Formula & Symmetry & Case & Theory & Remark & Surface energy [J/m²] \\
\hline
(0001) hexagonal Ti2BN surface & No. 186 & - & r2SCAN & - & 2.43 \\
Ba3Ta6Si4O26 & P-62m & (10-10) surface & r2SCAN & - & 1.15 \\
(100) tetragonal Cd16Be3SnS20 surface & No. 82 & - & r2SCAN & perhaps lowered by a distortion & 0.61 \\
(130) orthorhombic Tm3Pd3Ga8 surface & No. 71 & - & r2SCAN & - & 1.37 \\
Ag20Bi3TcOF31 & Cm & (20-1) surface & r2SCAN & - & 0.36 \\
(10-11) hexagonal GeNb4S8 surface & No. 194 & - & r2SCAN+rVV10 & - & 0.93 \\
(123) orthorhombic K2Li2CuGaSe4 surface & No. 72 & - & r2SCAN & - & 0.31 \\
(001) triclinic Sc2Zr5S13 surface & No. 2 & - & r2SCAN+rVV10 & may be polar & 0.36 \\
(10-17) rhombohedral BiGa(BO3)2 surface & No. 148 & - & r2SCAN & - & 0.70 \\
(123) orthorhombic Fe5Co6Si surface & No. 71 & - & r2SCAN & - & 2.55 \\
BaLa2CdSe5 & I4/mcm & (112) surface & r2SCAN+rVV10 & - & 0.60 \\
(110) orthorhombic YHf2WRe5 surface & No. 20 & - & r2SCAN & - & 2.77 \\
(100) indium antimonide-IV surface & No. 63 & - & RPBE & - & 0.18 \\
(100) double perovskite Ca2FeTaO6 surface & - & - & r2SCAN+U & - & 1.32 \\
(132) orthorhombic CaAl3 surface & No. 63 & - & r2SCAN & - & 0.78 \\
(001) monoclinic Tl6Cd2Br3Cl7 surface & No. 6 & - & r2SCAN+rVV10 & - & 0.23 \\
K3Bi2(AsO4)3 & C2/c & (100) surface & r2SCAN & - & 0.55 \\
(012) orthorhombic YMoN2 surface & No. 62 & - & r2SCAN & - & 1.83 \\
(110) cubic Sc2CoGa surface & No. 225 & - & r2SCAN & - & 1.61 \\
(100) cubic Zr4As3 surface & No. 220 & - & r2SCAN & - & 1.36 \\
(100) monoclinic LiSrBiMoO6 surface & No. 11 & - & r2SCAN & - & 0.36 \\
(001) tetragonal TiMo2Au surface & No. 131 & - & r2SCAN & - & 2.32 \\
(10-10) trigonal LiCuAl surface & No. 164 & - & r2SCAN & - & 0.94 \\
(114) orthorhombic Ac3Cu4Si4 surface & No. 71 & - & r2SCAN & - & 1.03 \\
(10-10) trigonal In2(CN2)3 surface & No. 150 & - & r2SCAN+rVV10 & - & 0.79 \\
Ni6GeP2 & P-62m & (11-21) surface, no spin & r2SCAN & - & 1.27 \\
(10-10) hexagonal Li6MgTe4 surface & No. 186 & - & r2SCAN & - & 0.22 \\
(210) orthorhombic barium ferrate surface & No. 62 & - & r2SCAN & - & 0.36 \\
(211) cubic Ti3SnO surface & No. 221 & - & r2SCAN+rVV10 & - & 1.63 \\
(110) monoclinic cupric oxide surface & No. 15 & - & r2SCAN+U+rVV10 & - & 1.69 \\
(110) cubic PtGeAs surface & No. 198 & - & r2SCAN & - & 0.94 \\
(0001) trigonal ZrTiTc surface & No. 156 & - & PBEsol & - & 1.97 \\